{"compound": "homogeneous gas reaction in which In(C2H5)F2 and Zn(C2H5)2 swap ligands to yield In(C2H5)2F and Zn(C2H5)F", "method": "r2SCAN-D4//ωB97X-D3(BJ)", "remark": "not checked against measurements; the saddle lies below the separated products", "enthalpy of activation at 298 K (singlet pathway, from separated reactants) [kJ mol⁻¹]": -59.0}
{"compound": "gas-phase silylation reaction SiH2I2 + SiH2Cl2 → SiH2ISiHCl2 + HI", "method": "r2SCAN-D4//ωB97X-D3(BJ)", "remark": "not checked against measurements", "enthalpy of activation at 298 K (singlet pathway, from separated reactants) [kJ mol⁻¹]": 187.7}
{"compound": "addition MoOCl3(g) + HI(g) → Mo(OH)Cl3I(g)", "method": "CCSD(T)//ωB97X-D3(BJ)", "remark": "not checked against measurements; its basis overbinds saddles with such heavy atoms, so the barrier is probably too low", "activation enthalpy at 298 K relative to the separated reactants on the doublet surface [kJ mol⁻¹]": 52.5}
{"compound": "homogeneous gas reaction in which WBr5 and SiH(CH3)3 swap ligands to yield WHBr4 and SiBr(CH3)3", "method": "PBE0-D3(BJ)//ωB97X-D3(BJ)", "remark": "not checked against measurements; strong spin-orbit coupling is left out", "activation enthalpy at 298 K relative to the separated reactants on the doublet surface [kJ mol⁻¹]": 9.3}
{"compound": "reaction MoOCl3 + (CH3)2NNH2 → MoO(CH3N(CH3)NH)Cl2 + HCl in the gas phase", "method": "r2SCAN-D4//ωB97X-D3(BJ)", "remark": "the same calculation in ωB97M-V missed its lab check on activation energies", "activation enthalpy at 298 K relative to the separated reactants on the doublet surface [kJ mol⁻¹]": -32.2}
{"compound": "gas-phase reaction CH3CH2NH2 → C2H4 + NH3", "method": "CCSD(T)//PBE0-D3(BJ)", "remark": "the same calculation in ωB97M-V missed its lab check on main-group barriers", "activation enthalpy of an individual reaction step at 298 K [kJ mol⁻¹]": 283.6}
{"compound": "gas-phase proton-transfer reaction Hf(NH2)I3 + NH3 → Hf(NH2)2I2 + HI", "method": "CCSD(T)//ωB97X-D3(BJ)", "remark": "the same calculation in ωB97M-V missed its lab check on activation energies; the saddle lies below the separated products; its basis overbinds saddles with such heavy atoms, so the barrier is probably too low", "enthalpy of activation at 298 K (singlet pathway, from separated reactants) [kJ mol⁻¹]": 61.6}
{"compound": "Zn(C2H5)2 + NH2 → Zn(CH3CH)(C2H5) + NH3 (abstraction, gas phase)", "method": "CCSD(T)//ωB97X-D3(BJ)", "remark": "the same calculation in ωB97M-V missed its lab check on activation energies; its basis overbinds saddles with such heavy atoms, so the barrier is probably too low", "activation enthalpy at 298 K relative to the separated reactants on the doublet surface [kJ mol⁻¹]": 21.1}